[scalar-relativistic CCSD(T)] neutral S atom interacting with a neutral Co atom in vacuum, lowest electronic state found, classical scattering by the repulsive part of the potential, by centre-of-mass energy (remark: not checked against measurements; less sure, as one determinant describes the pair poorly): momentum transfer cross-section σ_mt at a collision energy of 3000 eV = 0.427 Å²
[rev-vdW-DF2] WO2Cl2(ads) → WO2Cl(ads) + Cl(ads) on Si-terminated tetragonal WSi2(112) (remark: this method puts whole depositions too far uphill): reaction energy with each species adsorbed separately = -0.85 eV
[scalar-relativistic r2SCAN] neutral N atom interacting with a neutral Os atom in vacuum, lowest electronic state found: HOMO energy at 1.1 Å = -4.39 eV, HOMO energy at 1.2 Å = -4.33 eV, HOMO energy at 1.3 Å = -5.38 eV, HOMO energy at 1.4 Å = -5.56 eV, HOMO energy at 1.5 Å = -5.68 eV
[optB88-vdW//rev-vdW-DF2] Al(N(CH3)2)2* + RuCl4* → Al(N(CH3)2)2Cl* + RuCl3* on the Al-terminated RuAl(100) surface (remark: this method puts whole depositions too far uphill; a bond is so stretched that an adsorbate may be little more than its pieces): reaction energy with each species adsorbed separately = -0.86 eV
[B3LYP-D4/C-PCM] the first transition state in the aqueous oxidation of the Si-Ge bond of SiH2(OH)-Ge(GeH3)3 (a cluster model of SiGe) by HO2⁻, 3 further explicit waters, etchant at 1 mol/L, multistep oxidation; at this point: Si-O forms: silicon–germanium separation along the bond to the leaving group = 2.396 angstrom, magnitude of the imaginary frequency ν‡ = 75 1/cm, Si···O distance for the bond being formed = 2.332 angstrom, angle of the bond being formed to the leaving-group bond = 83 deg
[LAK on r2SCAN geometries] amorphous InGaZnO_x (In/Ga/Zn molar ratio 1/1/4), O atom (bonded to 2 In and 1 Zn; 2.62 Å from the defect) at an O vacancy holding two H (charge +2; as one H on metal and a hydroxyl; the missing O was bonded to 2 Ga and 1 Zn; nearest metals Ga at 1.8 Å, Zn at 1.9 Å, Ga at 2.0 Å, Ga at 3.2 Å and Ga at 3.4 Å) (remark: such values missed their lab check; a learned potential made the glass): oxygen-17 quadrupolar coupling C_Q = 4.00 MHz
[LAK + defect scattering theory] MoSi2 in #139, F_i (remark: not checked against measurements; only the initial slope, as a whole at.% may add far less; may not be converged with the cell's size): isotropic average of the dilute-limit defect resistivity per at.% = 34.5 μΩ cm per at.%
[r2SCAN+rVV10] single W atom on freestanding pristine monolayer 1H-WSe2 (remark: not checked against measurements; assumes that the spin changes freely; a lower state that displaces an atom of the sheet isn't counted): penetration barrier through the sheet from the most stable site = 1.99 eV
[r2SCAN+rVV10] non-crystalline Si3N4 with 4.3 surface NH2 and 4.3 surface NH per square nanometer, reaction [C2H3O2]* + HfCl4 → Cl* + [C2H3O2]HfCl3 at a full inhibitor layer of acetic acid (bound by AcOH + NH2* → C2H3O2* + NH3; 4.3 per nm²), less one molecule per cell,, 1.16 nm² cell (remark: not checked against measurements; its edge-sharing tetrahedra may be unusually reactive; one patch of a glass that a learned potential made; the slab has a lower form): TS energy relative to separated reactants = 0.25 eV, energy barrier with respect to the adsorbed state = 2.38 eV, energy change of reaction from isolated reactants to adsorbed products = -1.29 eV, E(separated products) − E(separated reactants) = 0.02 eV
[r2SCAN+rVV10] m-phase HfO2 (P21/c), Mo dopant at 6.25% of cation sites, compensating cation vacancies at 3.12% of cation sites, stress-free, one quasi-random Hf29Mo2O64 cell (remark: not checked against measurements): energy relative to the polar orthorhombic Pca2_1 phase = -47.4 meV per formula unit
[HSE06] GaN, Al_Ga-V_Ga complex, charge -2, spin 1/2, about C1 symmetry, nucleus: Al with 4 N at 1.80 to 1.92 Å, part of the defect, 3.88 Å from the atom with the most spin (remark: the isotropic part lacks core polarization): isotropic ²⁷Al HFCC = -0.98 MHz, b(²⁷Al) = (A_∥ − A_iso)/2 = 0.31 MHz
[HSE06 ΔSCF on r2SCAN+rVV10 geometries] bare monoclinic HfO2(001), surface Hf atom (bonded to 6 O, and to O of the adsorbate; 1.1 Å below the adsorbate-free surface's top heavy atom) beside intact adsorbed MeOH, coverage 0.95 per nm² (remark: its lab check passed, but had no case like this; the surface is metastable, as it has a lower form; its calibration, in a metal, may not carry over; at best metastable, as a reacted form is lower; less sure for a transition metal in a compound): Hf 4f7/2 XPS binding energy referred to the vacuum level of the surface before adsorption and calibrated to a single measured peak = 22.23 eV
[PBEsol + non-self-consistent spin-orbit coupling on rescaled r2SCAN geometries] Mo2N in #141, freestanding [110]-oriented nanowire, 0.55 nm in diameter,, 12 atoms per repeat, as Mo8N4, 300 K, current along the wire (remark: not checked against measurements; partly reconstructed from the ideal cut; functionals differ widely on its moments; its moments gain little, and may vanish with more k-points): ballistic conductance G with a rigid -0.2 eV shift of the Fermi level = 0.915 G₀, ballistic conductance G with a rigid -0.1 eV shift of the Fermi level = 1.47 G₀, ballistic conductance G with a rigid +0.1 eV shift of the Fermi level = 1.07 G₀, ballistic conductance G with a rigid +0.2 eV shift of the Fermi level = 0.789 G₀
[r2SCAN+rVV10] H adsorbed on clean AlN(10-10), coverage 19.4 nm⁻², 0.93 nm² cell (remark: a rebuilt layer, which a real surface needn't reach; from a provisional projection): avg. ICOHP(N–Al) before modification (intact back bonds, lifted surface N bound to 2 added H) = -7.38 eV, mean ICOHP of unbroken N–Al backbonds after surface modification (lifted surface N bound to 2 added H) = -5.66 eV
[r2SCAN] TiSi2 in #70, cleavage along the (111) plane, C54 structure, axes b < a < c, cut between atomic planes 0.28 Å apart, with Si outermost on both sides (remark: not checked against measurements): relaxed work of separation W_sep in the 1×1 surface cell (both surfaces combined) = 3.24 J/m2
[non-spin-polarized r2SCAN+rVV10//rev-vdW-DF2 in VASP] CH3C(C)CH* dissociation to CH3C(C)C* + H* at the (111) surface of rhodium (remark: the same calculation in rev-vdW-DF2 missed its lab check; these minima needn't be the lowest): forward activation energy from the local minimum immediately preceding the transition state = 0.715 eV, E_a,rev from the local minimum directly following the TS = 0.611 eV
[PBEsol ΔSCF on r2SCAN+rVV10 geometries] bare W(110), surface W atom (bonded to H and 10 W, and to S of the adsorbate; 0.1 Å above the adsorbate-free surface's top heavy atom) beside reacted PhSH (split into C6H5S (on W) and H (on W)), coverage 0.88 per nm² (remark: its lab check passed, but had no case like this; other products may be lower): E_B(W 4f7/2) (E_F = 0, calibrated to one experimental line) = 31.32 eV, XPS chemical shift of W 4f7/2 from the substrate component = -0.07 eV
[rev-vdW-DF2//r2SCAN+rVV10] Al0.25Ga0.75N(0001) with adsorbed H, reaction Mg(C5H5)2(g) + H* → MgC5H5* + C5H6(g) (exchange with a surface group; the molecule's C atom bonds to the surface group's H atom, and the rest of the molecule stays on the surface) at a surface Ga atom, H on three top atoms in four, 1.04 nm² cell (remark: not checked against measurements; one random arrangement of the alloy; other bonds change too): E(separated products) − E(separated reactants) = 0.49 eV, energy of the adsorbed products relative to the separated reactants, before desorption = -0.19 eV, energy cost of desorbing the gaseous product from the surface = 0.68 eV
[B3LYP-D4/C-PCM with no outer waters] aqueous [Zn(NH3)3(H2O)3]²⁺, distorted octahedral, singlet: Zn–N(NH3) distance = 2.119 angstrom, Zn–OH₂ distance = 2.257 angstrom
[LAK] ScAg2 in #139, r2SCAN structure: ρ₀λ product along a (constant mean free path approximation) = 16.1 ×10⁻¹⁶ Ω m², (ρ₀λ)_c, constant mean free path = 17.3 ×10⁻¹⁶ Ω m², ρ·λ (constant-MFP model, with ρ taken as 3/Tr σ) = 16.5 ×10⁻¹⁶ Ω m²
[rev-vdW-DF2] AlF adsorbed on Mo(110), 1.12 nm² cell: electron work function at a surface coverage of 14.3 nm⁻² = 5.15 eV, average Bader charge per adsorbate at a coverage of 14.3 nm⁻² = 0.45 e
[HSE06//r2SCAN+rVV10] Si0.5Ge0.5(100)-(2×1), one H per dimer atom, with 3.3 HCl nm⁻² adsorbed, reaction HCl(g) → HCl(surface, split or whole), 1.23 nm² cell (remark: r2SCAN+rVV10 missed its lab check on metals; a rebuilt layer, which a real surface needn't reach; one random arrangement of the alloy): mean differential reaction energy over the range from zero to this coverage = -0.61 eV, mean differential reaction energy over the coverage step from 2.4 per nm² to this coverage = -0.46 eV
[HSE06 + Boltzmann transport with a constant relaxation time] TaRh2 in #62, r2SCAN structure, axes b < a < c (remark: the same calculation in r2SCAN missed its lab check on Hall coefficients for a constant mean free path): 295 K ordinary Hall coeff. (low field, B along a, − for electrons, + for holes) = 6.67 ×10⁻¹⁰ m³/C, weak-field ordinary Hall coefficient at 295 K with the magnetic field along the b axis = 13.7 ×10⁻¹⁰ m³/C, normal Hall coefficient at 295 K in a weak magnetic field parallel to c (negative for n-type conduction) = 18.9 ×10⁻¹⁰ m³/C, direction-averaged ordinary low-field Hall coefficient R_H at 295 K (negative for electrons) = 13.1 ×10⁻¹⁰ m³/C
[LAK on r2SCAN geometries] amorphous In-Ga-O with In:Ga = 1:1, O atom (bonded to 1 In and 2 Ga; 3.19 Å from the defect) at an O vacancy holding one H (charge +1; as H on metal; the missing O was bonded to 2 In and 1 Ga; nearest metals In at 1.8 Å, In at 2.0 Å, Ga at 2.8 Å, In at 3.6 Å and Ga at 3.7 Å) (remark: such values missed their lab check; a learned potential made the glass; includes a lasting rearrangement of the glass): oxygen-17 quadrupolar coupling C_Q = 5.01 MHz